The reaction Ta-N + NH3 → Ta-NH2 + H-N of one molecule with one Ta-N bond in Ta3N5 glass (at one 2.2 Å bond picked for a low transition state and for a low product, with the attacked Ta bonded to 6 N, and the leaving N to 3 Ta at angles of 94° and 172° to the bond, with the molecule beside it, before it reacts) was studied in r²SCAN+rVV10 (remark: a learned potential made the glass; other bonds change too), where its Bader charge of the attacked Ta equals 2.59 e, its Bader charge of the leaving N equals -1.49 e, its Bader charge of the molecule's N equals -1.38 e and its Bader charge of the transferred H equals 0.48 e.
Within r²SCAN+rVV10, the reaction Ta-O + CH3OH → Ta-OCH3 + H-O of one molecule with one Ta-O bond in Ta2O5 glass (at one 1.97 Å bond picked for a low transition state and for a low product, with the attacked Ta bonded to 6 O, and the leaving O to 2 Ta at an angle of 171° to the bond, in the product) (remark: a learned potential made the glass; other bonds change too; the attacked bond doesn't fully break) is found to have a Bader charge of the attacked Ta of 2.97 e, a Bader charge of the leaving O of -1.27 e, a Bader charge of the molecule's O of -1.21 e and a Bader charge of the transferred H of 0.64 e.